Crystal & System & Theory & Remark & Contribution of layer 2 from the bottom to the conduction band minimum [%] & Contribution of layer 3 from the bottom to the conduction band minimum [%] \\
\hline
vdW heterostructure of one WSe$_2$ layer atop two MoSe$_2$ layers stacked AbA CaC AbA & stacking order: bottom → top, anions: uppercase, in-plane lattices: strained to match & HSE06 on r2SCAN+rVV10 geometries & not checked against measurements & 100 & 0.00 \\
vertical heterostructure of bottom WS$_2$ (AbA), middle MoS$_2$ (BcB) and top WS$_2$ (AbA) monolayers & stacking order: bottom → top, anions: uppercase, in-plane lattices: strained to match & HSE06 on r2SCAN+rVV10 geometries & not checked against measurements & 100 & 0.00 \\
3-layer stack of BN in Ab Ca Ab stacking & stacking listed bottom to top, anions in uppercase & HSE06 on r2SCAN+rVV10 geometries & not checked against measurements & 44 & 28 \\
stack of α-In2Se3-type In2S3 (fourfold side up), α-In2Se3-type In2S3 (fourfold side down) and α-In2Se3-type In2S3 (fourfold side down) (bottom to top) in AcBbA BaAcB AbBcA stacking & stacking listed bottom to top, anions in uppercase & r2SCAN+rVV10 & not checked against measurements; rough, as the gap is nearly or fully closed & 52 & 3 \\
stack of α-In2Se3-type Ga2Se3 (fourfold side up), α-In2Se3-type Ga2Se3 (fourfold side down) and α-In2Se3-type Ga2Se3 (fourfold side down) (bottom to top) in AcBbA BcCaB CaAbC stacking & stacking listed bottom to top, anions in uppercase & HSE06 on r2SCAN+rVV10 geometries & not checked against measurements & 47 & 2 \\
a 3-layer stack of WSe2 in AbA BcB CaC stacking & sites lettered from the bottom, anions in capitals & HSE06 on r2SCAN+rVV10 geometries & not checked against measurements & 46 & 17 \\
3-layer stack of MoSi2N4 in AbBcBbA BcCaCcB CbBaBbC stacking & stacking listed bottom to top, anions in uppercase & rev-vdW-DF2 with spin-orbit coupling & not checked against measurements & 50 & 50 \\